{"compound": "ScMnInBi3", "space_group": "P4/mbm, No. 127", "method": "r2SCAN+rVV10", "mean atomic volume [Å3/atom]": 25.4}
{"compound": "NaBaTaVO6", "space_group": "P4/nmm, No. 129", "method": "r2SCAN", "mean atomic volume [Å3/atom]": 12.2}